PtSn4-type IrSn$_{4}$, relaxed using the r2SCAN functional, c the shortest axis and b the longest by r2SCAN+SOC => G/A (ballistic) across (001) 0.348 ×10¹⁵ S/m², G/A (ballistic) across (100) 0.360 ×10¹⁵ S/m², G/A (ballistic) across (010) 0.306 ×10¹⁵ S/m², G/A (ballistic) across (110) 0.366 ×10¹⁵ S/m², G/A (ballistic) across (101) 0.368 ×10¹⁵ S/m², G/A (ballistic) across (011) 0.360 ×10¹⁵ S/m²
amorphous In-Zn oxide (In:Zn = 1:3), O atom (bonded to 2 In and 2 Zn; 3.54 Å from the defect) at an O vacancy holding one H (charge +1; as H on metal; the missing O was bonded to 1 In and 3 Zn; nearest metals Zn at 1.9 Å, Zn at 1.9 Å, Zn at 2.5 Å, In at 2.7 Å and In at 3.3 Å) by DFT (r2SCAN) (remark: such values missed their lab check; a learned potential made the glass; the structure isn't a minimum in HSE06) => ¹⁷O quadrupole coupling constant (C_Q) -1.00 MHz, η (EFG) 0.65
orthorhombic V$_{3}$B$_{4}$ (Immm, orthorhombic), relaxed using the r2SCAN functional, a the shortest axis and c the longest by r2SCAN + Boltzmann transport with a constant mean free path (remark: this method missed its lab check) => Hall carrier density at 295 K from the absolute value of the average Hall coefficient 4.39 ×10²² cm⁻³, Hall mobility per nm of mean free path at 295 K 1.52 cm²/(V s)
silicon (100)-(2×1) surface, dimer dangling bonds each saturated by one H, reaction Si-H* + Hf(OMe)4 → Si-Hf(OMe)3* + MeOH (ligand exchange on a hydrogen-ended surface), 1.18 nm² simulation cell by HSE06-D3(BJ)//r2SCAN+rVV10 (remark: not checked against measurements) => precursor-state adsorption energy before reaction (negative = bound) -0.59 eV, reaction energy after desorption of the gaseous product, relative to the separated reactants 0.48 eV, reaction energy to the adsorbed product state, referenced to the separated reactants, before desorption -0.27 eV, ΔE$_{des}$ of the gaseous product 0.74 eV
gaseous PMe2(NHtBu), name: (tert-butylamino)dimethylphosphine by binary-encounter-Bethe (BEB) theory on Hartree-Fock orbitals with an ωB97M-V threshold (remark: not checked against measurements) => 70 eV total electron ionisation (EI) cross-section 22.0 Å², 100 eV total electron ionisation (EI) cross-section 21.4 Å², 200 eV total electron ionisation (EI) cross-section 16.8 Å², 500 eV total electron ionisation (EI) cross-section 9.78 Å², 1000 eV total electron ionisation (EI) cross-section 5.90 Å²
the gas-phase reaction Ge(OEt)4 + H2O → Ge(OH)(OEt)3 + EtOH by CCSD(T)//PBE0-D3(BJ) (remark: not checked against measurements; the barrier from the reactants' complex may be much higher) => H$_{TS}$ − ΣH(separated reactants) at 298 K, one step 57.4 kJ/mol
amorphous InGaO_x (In/Ga = 2/1), O atom (neighbours Ga at 1.90 Å (which has 5 O), Ga at 1.99 Å (4 O), In at 2.13 Å (6 O), In at 2.43 Å (6 O); 2.79 Å from the defect) at an O vacancy (charge +2; the missing O was bonded to 1 In and 2 Ga; nearest metals Ga at 2.3 Å, Ga at 2.4 Å, In at 2.4 Å, Ga at 3.1 Å and Ga at 3.1 Å) by HSE06 on r2SCAN geometries (remark: such values missed their lab check; a learned potential made the glass; the structure isn't a minimum in HSE06; includes a lasting rearrangement of the glass) => ¹⁷O quadrupole coupling constant (C_Q) -3.15 MHz, η (EFG) 0.42
the gas-phase dissociative electron attachment e⁻ + Ru(allyl)I(CO)3 → RuI(CO)3 + allyl⁻ by PBE0-D3(BJ)//ωB97X-D3(BJ) (remark: not checked against measurements) => E$_{th}$ (thermochemical, 0 K) 2.05 eV